DFT results

monoclinic Ag3CdIn in P21/m, No. 11, (2 0 -1) face | r2SCAN | work function 4.3 eV
Mg16Sn16BiAs16P15 in C2 | HSEsol | formation energy -0.4 eV per atom
hexagonal Cu2HfGe in P63/mmc, No. 194, (11-20) face | r2SCAN | surface energy 1.6 J/m²
monoclinic Li2Cu2ZrSe4 in C2/m, No. 12 | r2SCAN+rVV10 | density 5.30 g/cm³ | energy above competing phases 27 meV/atom | cohesive energy 4.19 eV/atom
CsTaS3 in P63mc | HSE06 | calculated band gap 1.1 eV
cubic Si(CN2)2 in Pn-3m, No. 224 | G₀W₀@r2SCAN | calculated band gap by G0W0 6.99 eV
Ag2SiF6 in C2/m | r2SCAN+rVV10 | magnetic moment 0.0 μB per atom
monoclinic YZrNi2 in P21/m, No. 11, (1 1 -2) face, non-spin-polarized | r2SCAN | work function 3.6 eV
stannite Cu2ZnSiTe4 in I-42m | r2SCAN | magnetic moment 0.0 μB per atom
beta-AgGaO2 | HSE06 | magnetic moment 0.0 μB per atom
Y2PI2 in R-3m | r2SCAN+rVV10 | volume 30 Å³ per atom
monoclinic RbBi4Se7 in C2/m, No. 12, neutral Se vacancy defect, Se-rich conditions | r2SCAN+rVV10 | formation energy 0.7 eV
cubic Sc6Sn2O in Fm-3m, No. 225 | r2SCAN | density 4.84 g/cm³ | energy above competing phases 47 meV/atom | cohesive energy 4.84 eV/atom | states at Fermi level 0.53 per eV per atom
monoclinic Sr2GaSe4 in P21/c, No. 14 | HSE06 | calculated band gap 1.7 eV
tetragonal GaCrTeO6 in P42nm, No. 102, (1 1 0) face | HSE06, as a correction to r2SCAN+rVV10 | ionisation energy by HSE06 8.21 eV | electron affinity by HSE06 4.72 eV
hexagonal YHf3N4 in P63/mmc, No. 194, (0001) face | the study of adsorption in HSE06+D4 (starting from r2SCAN's structures) | adsorption energy of H by HSE06+D4 -1.28 eV | adsorption energy of N by HSE06+D4 -0.59 eV | adsorption energy of H less that of N by HSE06+D4 -0.69 eV